Simulation summary

PBEsol gives Rb2UBr6 in Fm-3m ((001) plane strained biaxially by +3%) an average volume per atom of 36.4 Å3/atom.

PBEsol+SOC predicts that Bi$_3$Se$_4$ in R-3m has a N(E) within ~0.2 eV of E$_F$ of 0.368 states/eV per atom.

WC predicts that Y$_3$AlO$_6$ in R3 (remark: doubtful: it includes the strain energy of another functional's geometry) has a formation energy from the elements of -3.42 eV atom⁻¹.

HSE06 predicts that Cd3SnS3Se in P4/mmm has a N(E) within ~0.2 eV of E$_F$ of 0.101 states/eV per atom.

TPSS predicts that WN in Pnma has a N(E) within ~0.2 eV of E$_F$ of 0.420 states/eV per atom.

PET-OMat-S (machine-learned potential) predicts that ZrMoN$_2$ in P3m1 has a bulk modulus B of 264 GPa.

HSE06 gives LiYbO$_2$ in I4$_1$/amd (remark: 4f levels left out) a calculated E$_g$^dir of 6.276 eV.

MACE-MPA-0 (machine-learned potential) predicts that Ti$_2$Fe$_7$ in Fmmm has a bulk modulus B of 151 GPa.

PBEsol predicts that Mg2La2Sb2N in I4/mmm has a bulk modulus B of 66 GPa.

HSE06 gives Cr$_7$Ge in Pm-3 (under biaxial strain of +2% in the (111) plane) a N(E) within ~0.2 eV of E$_F$ of 0.477 states/eV per atom, a strain-induced change in total energy of 8.738 meV per atom and a ⟨σ$_∥$⟩ (tension positive) of 6.010 GPa.

r2SCAN predicts that HfV$_2$C$_2$ in R-3m (under uniaxial strain of -3% in the [11-20] direction) has an average volume per atom of 11.4 Å3/atom.

N12 gives ZrTiSn$_2$Se$_2$ in P4mm (at a pressure of 3 GPa) a calculated band gap of 0.00 eV.

HLE16 predicts that C14H16Cu2N8S4 in P-1 (at 1.5 GPa) has a maximum spin magnetic moment on a single atom of 0.330 μ_B.

r2SCAN0 predicts that CN$_6$O in Pnma has a calculated E$_g$^dir of 5.841 eV.

PET-OMat-S (machine-learned potential) predicts that MgZrPdZn in F-43m has a bulk modulus B of 103 GPa.

HISS gives Mn3Si in Pm-3n (at 8 GPa) a calculated band gap of 0.00 eV. In experiments on Mn3Si (Fm-3m) at ambient pressure, the band gap is 0 eV (metallic, no gap).

PBEsol gives Ge2SnS3 in P-3m1 a formation energy from the elements of -0.32 eV atom⁻¹.

PBEsol gives SrCa$_3$Co$_2$Ag$_2$N$_2$ in Fmmm a formation energy from the elements of -0.51 eV atom⁻¹.

MACE-MPA-0 (machine-learned potential) gives MgAuSb in P6$_3$mc (remark: without LO-TO splitting) a highest phonon wavenumber at q = 0 (without LO–TO splitting) of 182 cm⁻¹.

mBJ predicts that SnSi$_2$O$_6$ in C222 (under biaxial strain of -2.4% in the (001) plane) has a harmonic average of the effective mass of holes over crystal directions of 2.304 m₀.

r2SCAN gives Sr$_2$PtZn in R3m (remark: doubtful) a ⟨v$_F$⟩ of 4.704 10⁵ m/s.

PBEsol predicts that Mn$_4$Co$_8$ZnIn$_3$ in Pm-3m (under biaxial strain of -0.5% in the (110) plane) has a N(E) within ~0.4 eV of E$_F$ of 1.001 states/eV per atom, a spin polarization near the Fermi level of 26.19 %, a maximum spin magnetic moment on a single atom of 3.160 μ_B, a strain-induced change in total energy of 0.661 meV per atom and a ⟨σ$_∥$⟩ (tension positive) of -1.835 GPa.

PBEsol predicts that GeTeF6 in R-3 has an average electron effective mass of 0.32 m₀.

AM05 predicts that Cu$_3$Sn$_2$Sb in P4/mmm (remark: doubtful) has a N(E) within ~0.2 eV of E$_F$ of 0.401 states/eV per atom.